{"formula": "host O atom near the interface of a-HfO₂ on a-In₂O₃", "case": "1.0 Å into the amorphous HfO2 from interface 1, total charge +1, reaction: O-H → H on another O, sought towards the channel's middle", "xc": "HISS", "remark": "one path at one site in one model; the start is hardly a minimum; not checked against measurements", "forward reaction barrier [eV]": 0.03, "energy of the final state relative to the initial state [eV]": -0.66}
{"formula": "V_O close to the interface in SiO₂/Si(001) model 2", "case": "1.4 Å into the amorphous SiO2 from interface 1, total charge +1, reaction: Si-H-Si → Si-Si + H on a nearby anion", "xc": "r2SCAN meta-GGA", "remark": "one path at one site in one model; not checked against measurements", "forward reaction barrier [eV]": 2.02, "backward barrier [eV]": 1.47, "energy of the final state relative to the initial state [eV]": 0.56}